First-principles data

HSE gives Ga2Mg3S6 in R3, #146 a computed smallest direct gap of 3.21 eV and a computed electronic band gap Eg with SOC included of 3.21 eV.
HSE gives RaTa2V2O11 in R-3m a computed smallest direct gap of 4.10 eV, a computed electronic band gap Eg with SOC included of 4.00 eV and a computed smallest same-k valence-to-conduction gap with SOC of 4.00 eV.
HSE predicts that Rb3Na(CO3)2 in P-3m1 has a computed smallest direct gap of 5.13 eV and a computed electronic band gap Eg with SOC included of 5.13 eV.
HSE gives VCdAgO4 in Pnma, #62 a computed smallest direct gap of 3.63 eV and a computed electronic band gap Eg with SOC included of 3.49 eV.
HSE gives ZrTeS2 in P21/m, #11 a computed smallest direct gap of 0.82 eV, a computed electronic band gap Eg with SOC included of 0.60 eV and a computed smallest same-k valence-to-conduction gap with SOC of 0.85 eV.
HSE gives RuAgLiCl6 in P-31c, #163 a computed smallest direct gap of 1.44 eV.
HSE gives ZrMnTlF7 in Cmcm, #63 a computed smallest direct gap of 5.75 eV and a computed electronic band gap Eg with SOC included of 5.45 eV.
HSE gives VS2O8 in C2/m, #12 a computed smallest direct gap of 3.06 eV.
HSE predicts that WO3 in Pm-3m has a computed smallest direct gap of 2.81 eV, a computed electronic band gap Eg with SOC included of 1.52 eV and a computed smallest same-k valence-to-conduction gap with SOC of 2.52 eV. Experiment gives WO3 (P21/c) a smallest direct gap of 3.5 eV (direct optical gap, photoelectrochemical) and a band gap of 2.8 eV (n-type).
HSE gives Y2ErRb3S6 in C2/m, #12 (remark: 4f levels left out) a computed smallest direct gap of 3.66 eV.
HSE gives PuTiF6 in P-1 a computed smallest direct gap of 3.10 eV.
r²SCAN gives Er4BaSi5O17 in P21/m, #11 (remark: 4f levels left out) a computed smallest direct gap of 5.59 eV.